Computed values

When a surface Hf atom (bonded to 6 O, and to N of the adsorbate; 1.8 Å below the adsorbate-free surface's top heavy atom; one of 2 alike) beside the adsorbed product of the step O-Hf(C5H5)(NMe2)2* + O3 → O-Hf(C5H5)(NMe2)(NMeCH2-OOOH)* (earlier: HfCp(NMe2)3 binds at O-H and loses NMe2 as HNMe2) on OH-terminated m-HfO$_{2}$(-111) (terminal OH: 2.3 nm⁻², bridging OH: 2.3 nm⁻²) (θ = 0.76 nm⁻²) is calculated with r²SCAN ΔSCF on r²SCAN+rVV10 geometries (remark: its lab check passed, but had no case like this; the product may have lower forms; less sure for a transition metal in a compound), the ΔBE(Hf 4f7/2) vs. the substrate peak is 0.02 eV, the ΔBE_initial(Hf 4f7/2) vs. substrate peak is 0.05 eV and the core-hole screening contribution to the Hf 4f7/2 BE shift relative to the substrate signal is -0.03 eV.
When a Hf atom (in C6H18HfN3; bonded to 3 N, and to 3 O of the surface) of the adsorbed product of the step O-H* + Hf(NMe2)4 → O-Hf(NMe2)3* + HNMe2 on (0001) face of hexagonal-phase La$_{2}$O$_{3}$ after hydroxylation, with OH at an areal density of 10.0 nm⁻² (θ = 0.83 nm⁻²) is calculated with r²SCAN ΔSCF on r²SCAN+rVV10 geometries (remark: not checked against measurements; one of several forms of this termination; the surface is metastable, as it has a lower form; the product may have lower forms; a little less sure, as it converged slowly; less sure for a transition metal in a compound), the ΔBE(Hf 4f7/2) vs. Hf bound to 4 N in Hf(NMe2)4(g) is -1.52 eV and the final-state (screening) part of the Hf 4f7/2 shift (relative to Hf bonded to 4 N in gaseous Hf(NMe2)4) is -0.85 eV.
We ran HSE06 ΔSCF on r²SCAN+rVV10 geometries on a Hf atom (in Cl3Hf; bonded to 3 Cl, and to 2 O of the surface) of the adsorbed product of the step O-H* + HfCl4 → O-HfCl3* + HCl on a-SiO$_{2}$ (4.1 OH/nm²) (θ = 0.69 nm⁻²) (remark: not checked against measurements; one small patch, and a learned potential made the glass; the surface is metastable, as it has a lower form; the product may have lower forms; less sure for a transition metal in a compound) and found that its Hf 4f7/2 core-level shift with respect to Hf bound to 4 Cl atoms in gaseous HfCl$_{4}$ is -1.04 eV.
We ran r²SCAN ΔSCF on r²SCAN+rVV10 geometries on a Hf atom (bonded to 4 Br, and to 4 Ru of the surface) of intact adsorbed HfBr4 on bare Ru(0001) (coverage 0.99 per nm²) (remark: not checked against measurements; less sure for a transition metal in a compound) and found that its Hf 4f7/2 BE shift from Hf with 4 bonded Br neighbors in HfBr$_{4}$ vapor (WF of the adsorbate-free surface added) is -3.53 eV, its initial-state contribution to ΔCEBE(Hf 4f7/2) w.r.t. Hf bonded to 4 Br in an isolated HfBr$_{4}$ molecule, with the work function φ of the adsorbate-free slab added is -0.66 eV and its screening contribution to the Hf 4f7/2 binding energy shift with respect to Hf bound to 4 Br in gaseous HfBr$_{4}$, with the work function of the adsorbate-free surface added is -2.87 eV.
We ran PBEsol ΔSCF on r²SCAN+rVV10 geometries on a Hf atom (bonded to 4 Cl, and to 2 Ir of the surface) of intact adsorbed HfCl4 on clean Ir(111) (θ = 0.98 nm⁻²) (remark: not checked against measurements; less sure for a transition metal in a compound) and found that its Hf 4f7/2 BE shift from Hf with 4 bonded Cl neighbors in HfCl$_{4}$ vapor (WF of the adsorbate-free surface added) is -2.80 eV.
We ran r²SCAN ΔSCF on r²SCAN+rVV10 geometries on a Hf atom (in Cl3Hf; bonded to 3 Cl, and to 2 O of the surface) of the adsorbed product of the step O-H* + HfCl4 → O-HfCl3* + HCl on GaAs(110) with coadsorbed OH and H, one on each first-layer Ga and As atom, respectively (θ = 0.74 nm⁻²) (remark: not checked against measurements; the surface is metastable, as it has a lower form; the product may have lower forms; less sure for a transition metal in a compound) and found that its Hf 4f7/2 core-level shift with respect to Hf bound to 4 Cl atoms in gaseous HfCl$_{4}$ is -2.91 eV, its Hf 4f7/2 BE shift, initial-state part (reference: Hf bonded to 4 Cl in gas-phase HfCl$_{4}$) is -1.61 eV and its final-state relaxation contribution to the Hf 4f7/2 chemical shift from hafnium bonded to 4 chlorine atoms in the free HfCl$_{4}$ molecule is -1.30 eV.
When a Hf atom (in Cl2Hf; bonded to 2 Cl, and to 4 O of the surface) of the adsorbed product of the step O-H* + O-HfCl3* → (O)2HfCl2* + HCl (earlier: HfCl4 binds at O-H and loses Cl as HCl) on hydroxylated α-Al$_{2}$O$_{3}$(0001) termination with 15.3 μ-OH/nm² (θ = 0.73 nm⁻²) is calculated with PBEsol ΔSCF on r²SCAN+rVV10 geometries (remark: not checked against measurements; the product may have lower forms; less sure for a transition metal in a compound), the Hf 4f7/2 core-level shift with respect to Hf bound to 4 Cl atoms in gaseous HfCl$_{4}$ is -3.71 eV.
When a Hf atom (in C6H18HfN3; bonded to 3 N, and to 3 O of the surface) of the adsorbed product of the step Hf(NMe2)4 → Hf(NMe2)3* + NMe2* on bare monoclinic ZrO2(-111) (coverage 0.75 per nm²) is calculated with r²SCAN ΔSCF on r²SCAN+rVV10 geometries (remark: not checked against measurements; the product may have lower forms; less sure for a transition metal in a compound), the ΔBE(Hf 4f7/2) vs. Hf bound to 4 N in Hf(NMe2)4(g) is 0.72 eV, the initial-state part of the Hf 4f7/2 shift (relative to Hf bonded to 4 N in gaseous Hf(NMe2)4) is 1.68 eV and the final-state (screening) part of the Hf 4f7/2 shift (relative to Hf bonded to 4 N in gaseous Hf(NMe2)4) is -0.96 eV.